{"compound": "InGaTe2", "system": "sheet, two layers, parallel, Te over a hollow", "method": "PBE+D3(BJ)", "remark": "doubtful", "ionization potential [eV]": 4.8}
{"compound": "Bi2SeTe2", "system": "sheet, two layers, turned 180°, Te over Se", "method": "r2SCAN", "remark": "doubtful", "ionization potential [eV]": 6.0}